Calculations on kyawthuite (BiSbO4) with r2SCAN meta-GGA yield an E_f of -1.5 eV atom⁻¹. With the study of a defect (r²SCAN+rVV10, against HSE06's band edges), we obtain for Ga_Si in monoclinic Ag2CdSiSe3S (Cm) a defect formation energy (DFE) with EF at the center of the band gap, under defect-favoring growth conditions of 0.12 eV and an E_form (lowest-energy defect site, midgap EF, growth conditions favouring the defect) of 0.12 eV. With r2SCAN meta-GGA, we obtain for cubic Sc4C3 (I-43d) a D_calc of 3.84 g/cm^3 and a cohesive energy (E_coh) of 6.21 eV atom⁻¹. Calculations on tetragonal PrBi2O4Cl (P4/mmm) with vdW-DF-cx yield a D_calc of 7.89 g/cm^3 and an energy relative to competing phases of -58 meV per atom. With r2SCAN meta-GGA, we obtain for triclinic Ca11Mg(O2)6F12 (P1) an E_f of -3.1 eV atom⁻¹. Calculations on orthorhombic LuGe2 (130) (Cmcm) with r2SCAN meta-GGA yield an electron work function of 4.1 eV. With r2SCAN meta-GGA, we obtain for tetragonal TaFe2B2 (112) (I4/mmm) a ΔE_F* (r2SCAN) of -1.606 eV. Calculations on tetragonal Nd3Si6N11 (P4bm) with r2SCAN meta-GGA yield a bulk modulus B0 of 162 GPa. With r²SCAN+rVV10, we obtain for the (111) surface of NdGaTe2 (Cmcm) an electron work function of 3.5 eV. With r²SCAN+rVV10, we obtain for tetragonal Cu3VO4 (I-42m) a magnetic moment of 0.0 Bohr magnetons per atom. With r²SCAN+rVV10, we obtain for trigonal Pb2Bi2Po2S3 (0001) (P-3m1) an electron affinity Eea calculated with a semilocal XC functional of 4.23 eV and an ionization potential (semilocal DFT) of 4.68 eV. Calculations on WMn2P12 (C2/c) with r2SCAN meta-GGA yield a magnetic moment of 0.0 Bohr magnetons per atom.